Computed values

formula  space group  case  functional  result
NiYZn₁₁  P-1  neutral Ni_Zn center (next to 1 Ni, 2 Y and 9 Zn), 26 atoms/cell  MS1  density of states within about 0.4 eV of the Fermi energy 0.390 states/eV per atom
Y3Ag3Si2Ge  P-62m  (10-10) surface, 18.1 Å film  vdW-DF  density of states within about 0.2 eV of the Fermi energy 0.210 states/eV per atom